Computed values

At the PBE level, the (001) surface of FeTi2S4 (C2/m) (15.2 Å film) (remark: doubtful: it includes the strain energy of another functional's geometry) shows a surface energy of 1.52 J/m².

According to revPBE, the (11-20) surface of Au2CdHfSn2 (R3m) (6.9 Å film) (remark: doubtful: it includes the strain energy of another functional's geometry) has a surface energy of 0.92 J/m².

According to PBEsol, the (110) tetragonal Nb2CrFe surface (P4/mmm) (8.6 Å slab) has a surface energy of 2.71 J/m².

Experiment gives the (110) surface of ZnSe (F-43m) a surface energy of 0.6 J/m² ((110) face, fracture energy, fracture experiments). At the BLYP+D3(BJ) level, the (110) cubic zinc selenide surface (10.0 Å slab) shows a surface energy of 0.76 J/m².